Computed values

| compound | space group | theory | calculated excess of the optical onset over the energy gap [eV] | direct optical absorption onset E_onset at 10 μm⁻¹ [eV] | α_direct at λ = 589 nm [per μm] | photovoltaic efficiency limit of a 0.5 μm film from direct optical transitions [%] |
|---|---|---|---|---|---|---|
| CdAsBr | P2_1/m, #11 | r2SCAN+rVV10 shifted to the HSE06 gap | 0.21 | 2.98 | 3.0 | 22.6 |
| NaLiTi2O4 | P1, #1 | r2SCAN+U shifted to the HSE06 gap | 0.69 | 2.50 | 0.13 | 11.5 |
| RbGd2CuSeS3 | Cmcm, #63 | r2SCAN shifted to the HSE06 gap | 0.55 | 3.21 | 0.85 | 13.3 |
| NaBaPtH3 | P6_3/mmc, #194 | r2SCAN shifted to the HSE06 gap | 0.75 | 2.71 | 0.00 | 7.5 |